DFT results

orthorhombic TiCu6Al [Pmm2, orthorhombic]; r2SCAN-L; reflectance at 589 nm: 54.93 %; refractive index at 589 nm: 3.594; extinction coefficient at 589 nm: 3.285; refractive index at 193 nm: 1.151; extinction coefficient at 193 nm: 2.099
Zr2MoSi2 [P4/mbm], +5.4% shear strain between [110] and [001]; TPSS; reflectance at 589 nm: 54.65 %; refractive index at 589 nm: 3.719; extinction coefficient at 589 nm: 3.245; refractive index at 193 nm: 2.229; extinction coefficient at 193 nm: 2.509
cubic Ba2MgSeO6 [Fm-3m, cubic]; QSGW; reflectance at 589 nm: 9.514 %; refractive index at 589 nm: 1.892; extinction coefficient at 589 nm: 0.000; refractive index at 193 nm: 1.979; extinction coefficient at 193 nm: 0.211
tetragonal V5Cr3 [P4/mmm, tetragonal], +2% uniaxial strain along [110]; mBEEF; reflectance at 589 nm: 59.24 %; refractive index at 589 nm: 3.802; extinction coefficient at 589 nm: 3.775; refractive index at 193 nm: 0.584; extinction coefficient at 193 nm: 2.414
monoclinic Sb2STe2 [P2/m, monoclinic], +2% uniaxial strain along [010]; rev-vdW-DF2; reflectance at 589 nm: 71.00 %; refractive index at 589 nm: 4.019; extinction coefficient at 589 nm: 5.499; refractive index at 193 nm: 1.354; extinction coefficient at 193 nm: 1.398
MgSiO3 post-perovskite [Cmcm]; MGGAC; reflectance at 589 nm: 6.952 %; refractive index at 589 nm: 1.716; extinction coefficient at 589 nm: 0.000; refractive index at 193 nm: 1.885; extinction coefficient at 193 nm: 0.001 [experiment: MgSiO3 (clinoenstatite): refractive index = 1.654 (at 589 nm, single listed index)]
antiperovskite Ti3InN; MN15-L; reflectance at 589 nm: 52.38 %; refractive index at 589 nm: 4.780; extinction coefficient at 589 nm: 2.596; refractive index at 193 nm: 1.498; extinction coefficient at 193 nm: 2.645
Sn4SO7 [R3]; CAM-B3LYP; reflectance at 589 nm: 11.84 %; refractive index at 589 nm: 2.050; extinction coefficient at 589 nm: 0.000; refractive index at 193 nm: 2.344; extinction coefficient at 193 nm: 0.261
MgTe [P42/mnm], +0.5% uniaxial strain along [100]; HSE06+BSE; reflectance at 589 nm: 21.51 %; refractive index at 589 nm: 2.730
cubic ZnCu3O4 [Pm-3n, cubic]; r2SCAN meta-GGA; reflectance at 589 nm: 22.30 %; refractive index at 589 nm: 1.992; extinction coefficient at 589 nm: 1.141; refractive index at 193 nm: 1.463; extinction coefficient at 193 nm: 1.334
tetragonal V4Mo3Ni [P4/mmm, tetragonal]; DFT (PBEsol); reflectance at 589 nm: 61.81 %; refractive index at 589 nm: 3.531; extinction coefficient at 589 nm: 4.056; refractive index at 193 nm: 0.721; extinction coefficient at 193 nm: 2.686
NbCoPtAl [F-43m]; r2SCAN meta-GGA; reflectance at 589 nm: 52.00 %; refractive index at 589 nm: 4.621; extinction coefficient at 589 nm: 2.629; refractive index at 193 nm: 2.065; extinction coefficient at 193 nm: 2.392
Ti4N5 [I4/m], +3.6% shear strain between [110] and [001]; r2SCAN meta-GGA; reflectance at 589 nm: 39.87 %; refractive index at 589 nm: 3.583; extinction coefficient at 589 nm: 1.682; refractive index at 193 nm: 2.170; extinction coefficient at 193 nm: 1.973
gamma-germanium telluride, at 4 GPa; mBEEF; reflectance at 589 nm: 79.78 %; refractive index at 193 nm: 1.909; extinction coefficient at 193 nm: 1.831 [experiment: GeTe (distorted rock-salt, R3m) at ambient pressure: refractive index = 6 (electronic part, low-frequency (long-wavelength) limit)]
VGaO3 [P63/mmc]; DFT (PBEsol); reflectance at 589 nm: 15.10 %; refractive index at 589 nm: 2.230; extinction coefficient at 589 nm: 0.273; refractive index at 193 nm: 2.381; extinction coefficient at 193 nm: 1.319
Ni9In2GaN3 [P-3m1]; r2SCAN meta-GGA; reflectance at 589 nm: 35.22 %; refractive index at 589 nm: 3.146; extinction coefficient at 589 nm: 1.495; refractive index at 193 nm: 1.251; extinction coefficient at 193 nm: 1.726